r2SCAN-D4/SMD//B3LYP-D4 with no outer waters and a literature proton hydration energy run on aqueous deprotonation step [MoO3F(H2O)]⁻ → [MoO3F(OH)]²⁻ + H⁺ (remark: the same calculation in ωB97M-V/SMD missed its lab check; the method's mean absolute error on like measurements is 4.0 log units) finished: pKa at 25 °C = 11.2